* C11H13NO3 in P-1, no. 2: r²SCAN+rVV10 H–O nearest-neighbor distance 1.01 Å, H–N nearest-neighbor distance 1.02 Å, C–H nearest-neighbor distance 1.08 Å, C–O nearest-neighbor distance 1.23 Å, first-neighbor distance r(C–C) 1.39 Å
* C17H16O4S in Cc, no. 9: r²SCAN+rVV10 occupation n_2p per C atom 2.7, band center ε_2p − E_VBM of occupied C states -5.36 eV, occupation n_1s per H atom 0.7, band center ε_1s − E_VBM of occupied H states -6.14 eV, occupation n_2p per O atom 4.4, band center ε_2p − E_VBM of occupied O states -4.88 eV